r2SCAN+rVV10 run on Pt2Pd13 intermetallic [P-1], neutral V_Pd center (site 1 of 7), 30-atom cell, Pd-rich finished: defect formation energy = 1.35 eV
r2SCAN+rVV10 run on indium cobalt antimonide InCoSb [F-43m], neutral V_In center, 24-atom cell, from the pure elements finished: defect formation energy = 1.49 eV
PET-OMat-S (machine-learned potential) run on strontium palladium silicide Sr3Pd7Si2 [C2/m], neutral Sr_i center, 36-atom cell, from the pure elements finished: defect formation energy = 3.91 eV
optB88-vdW run on Y3Cu2Ga7 intermetallic [R-3m], neutral B_i center, 48-atom cell, from the pure elements (remark: doubtful: it includes the strain energy of another functional's geometry) finished: defect formation energy = 2.14 eV
SevenNet-l3i5 (machine-learned potential) run on KMgH9C2O10 [P-1], neutral O vacancy (site 4 of 5), 46-atom cell, from the pure elements finished: defect formation energy = 4.51 eV
LDA run on MgInAl intermetallic [I4mm], neutral Al_Mg center, 27-atom cell, from the pure elements (remark: doubtful: it includes the strain energy of another functional's geometry) finished: defect formation energy = 0.42 eV
PBEsol run on SnSTe [I41md], neutral S vacancy, 24-atom cell, from the pure elements (remark: doubtful: the cells may differ in a second way, such as a distortion that only some of them made, so their differences needn't come from the stated change) finished: defect formation energy = 0.81 eV
HSE06 run on indium gallium phosphide InGa5P6 [Pmm2], neutral P_Ga center (site 3 of 3), 24-atom cell, from the pure elements (remark: doubtful: it includes the strain energy of another functional's geometry) finished: defect formation energy = 3.32 eV
r2SCAN run on Cu2SiSe4 [I-42m], neutral Cu-on-Si antisite, 35-atom cell, from the pure elements finished: defect formation energy = 2.01 eV
PBEsol run on TiCrIr6 intermetallic [P4/mmm], neutral V_Cr center, 32-atom cell, from the pure elements finished: defect formation energy = 2.83 eV
r2SCAN run on TiNbF6 [Fm-3m], neutral Ti interstitial, 32-atom cell, from the pure elements finished: defect formation energy = 3.09 eV
MACE-MPA-0 (machine-learned potential) run on RuIn2BiO8 [Cmmm], neutral Ru-on-In antisite, 24-atom cell, from the pure elements finished: defect formation energy = 1.15 eV